Computed values

amorphous InGaZnO$_{4}$, In atom (bonded to 5 O; to 6 O without the defect; 2.56 Å from the defect) at an O vacancy holding two H (charge 0; as two H on metals; the missing O was bonded to 3 In and 1 Ga; nearest metals Ga at 1.7 Å, In at 2.1 Å, In at 2.3 Å, In at 2.6 Å and Zn at 3.4 Å) | LAK on r2SCAN geometries (remark: such values missed their lab check, which had only other elements; a learned potential made the glass) | quadrupole coupling C_Q of ¹¹⁵In: 145 MHz